GaAl2As3 (space group P3m1, no. 156) / LDA / volume per atom 22.3 Å³/atom
Co3NiSi8 (space group Pm-3m), at 8 GPa / PBEsol / lattice constant a 5.268 Å / density 5.228 g cm⁻³ / average distance from each atom to its closest neighbor 2.278 Å / min. Ni–1NN distance 2.296 Å / distance from Ni to its farthest first-shell neighbor 2.296 Å / ΔV/V -3.801 %